Computed values

TiMoS4 (space group P2/m)
functional: PET-MAD-S 1.6 (machine-learned potential)
remark: doubtful: it includes the strain energy of another functional's geometry
formation energy per atom: -1.1 eV atom⁻¹

CoNi3Ge2Si2 (space group Pm), +0.75% biaxial strain in the (001) plane
functional: DFT-PBEsol
average volume per atom: 12 A^3/atom

Al2InGaO6 (space group R3)
functional: DFT-PBE
calculated band gap: 3.3 eV

FeCo2NiB2 (space group Fmm2), -3% biaxial strain in the (100) plane
functional: DFT-PBEsol
total magnetic moment per atom: 0.6 Bohr magnetons per atom